compound & system & method & remark & In 3d BE shift vs. mean In BE of the defect-free film [eV] \\
\hline
amorphous oxide with a metal composition of In:Ga:Zn = 1:2:1 & In atom (with a share of the trapped electrons; neighbours O at 2.20, 2.31, 2.38 and 2.39 Å; nearest metal Zn at 2.74 Å; 3.99 Å from the defect) at interstitial H (charge -1; as a hydroxyl; nearest metals Zn at 2.5 Å, Ga at 2.5 Å, Ga at 2.6 Å, Zn at 2.9 Å and Ga at 3.1 Å) & HSE06 ΔSCF on r²SCAN geometries & not checked against measurements; a learned potential made the glass; it may ionize in a larger cell; metals trap two of the electrons, and in HSE06 such forms are almost never as stable as charge +1; includes a lasting rearrangement of the glass; without the cell's charged background, about 0.2 eV higher per unit of positive charge & -0.84 \\